At the r²SCAN+rVV10 level, monoclinic Cs<sub>2</sub>CaThTe<sub>4</sub> [P2/m, no. 10] (calculated at 300 K) shows a lattice thermal conductivity κ<sub>L</sub> of an individual 100 nm crystallite along the a axis of 0.98 W/mK, a b-axis lattice thermal conductivity of a single 100 nm grain of 1.3 W/mK and a κ<sub>L</sub> along c in a single 100 nm grain of 1.1 W/mK.

According to r²SCAN+U, monoclinic CaMoSbO<sub>6</sub> [C2/c, no. 15] (calculated at 300 K) has a lattice thermal conductivity κ<sub>L</sub> of an individual 100 nm crystallite along the a axis of 3.2 W/mK, a b-axis lattice thermal conductivity of a single 100 nm grain of 3.0 W/mK and a κ<sub>L</sub> along c in a single 100 nm grain of 1.6 W/mK.

At the r2SCAN level, monoclinic Li<sub>2</sub>ZnGeO<sub>4</sub> [Pc, no. 7] (calculated at 600 K) shows a lattice thermal conductivity κ<sub>L</sub> of an individual 100 nm crystallite along the a axis of 4.7 W/mK, a b-axis lattice thermal conductivity of a single 100 nm grain of 3.8 W/mK and a κ<sub>L</sub> along c in a single 100 nm grain of 4.1 W/mK.

At the r²SCAN+rVV10 level, BaGd2Te4 [Pnma] (at 300 K) shows a lattice thermal conductivity κ<sub>L</sub> of an individual 100 nm crystallite along the a axis of 0.72 W/mK, a b-axis lattice thermal conductivity of a single 100 nm grain of 1.8 W/mK and a κ<sub>L</sub> along c in a single 100 nm grain of 0.83 W/mK.

At the r2SCAN level, KLi6TaO6 [R-3m] (at 600 K) shows a lattice thermal conductivity κ<sub>L</sub> of an individual 100 nm crystallite along the a axis of 3.0 W/mK, a b-axis lattice thermal conductivity of a single 100 nm grain of 3.0 W/mK and a κ<sub>L</sub> along c in a single 100 nm grain of 3.3 W/mK.

At the r²SCAN+rVV10 level, monoclinic K<sub>2</sub>MgSn<sub>2</sub>S<sub>6</sub> [C2/m, no. 12] (calculated at 600 K) shows a lattice thermal conductivity κ<sub>L</sub> of an individual 100 nm crystallite along the a axis of 1.3 W/mK, a b-axis lattice thermal conductivity of a single 100 nm grain of 1.2 W/mK and a κ<sub>L</sub> along c in a single 100 nm grain of 0.66 W/mK.

At the r²SCAN+rVV10 level, trigonal ordered W<sub>0.5</sub>Mo<sub>0.5</sub>TeSe [P3m1, no. 156] (calculated at 300 K) shows a lattice thermal conductivity κ<sub>L</sub> of an individual 100 nm crystallite along the a axis of 15 W/mK, a b-axis lattice thermal conductivity of a single 100 nm grain of 15 W/mK and a κ<sub>L</sub> along c in a single 100 nm grain of 0.41 W/mK.

At the r2SCAN level, orthorhombic MgB<sub>12</sub>C<sub>2</sub> (calculated at 300 K) shows a lattice thermal conductivity κ<sub>L</sub> of an individual 100 nm crystallite along the a axis of 21 W/mK, a b-axis lattice thermal conductivity of a single 100 nm grain of 12 W/mK and a κ<sub>L</sub> along c in a single 100 nm grain of 21 W/mK.